crystal & system & functional & remark & equilibrium trap charge state with E_F at E_v of a-InGaZn4O7 [e] & q at E_F = E_CBM of amorphous InGaZn4O7 [e] \\
\hline
interstitial-type O defect near the boundary of non-crystalline Al2O3 on non-crystalline InGaZn4O7 & depth of 5.4 Å in amorphous Al2O3 from interface 2, 1 O neighbor(s) in charge state +2, 4 Al neighbor(s) in charge state -2 & HISS & one site in one model; shallow levels aren't counted; the defect moves or rebonds away from this site; its depth differs with its charge & 2 & -2 \\